Within transition-state theory on r²SCAN+rVV10 (no better than guessing on published processes), the initial uptake of MoO2Br2 after the inhibitor (dimethylamino)trimethylsilane (100 Pa; a layer with a one-molecule gap in each cell wherever it stays) on bare Mo(110) versus amorphous SiO2 with 4.1 OH per nm² (precursor at 10 Pa) (remark: this method missed its lab check on sticking probabilities; first steps on ideal surfaces, not a film's selectivity; one patch of a glass that a learned potential made; the slab has a lower form; this approach missed its lab check on selectivity; uptake on Mo(110) may be too high) is found to have a lg of the substrate-to-substrate uptake rate ratio, Mo(110) divided by SiO2, T = 250 °C of 6.8.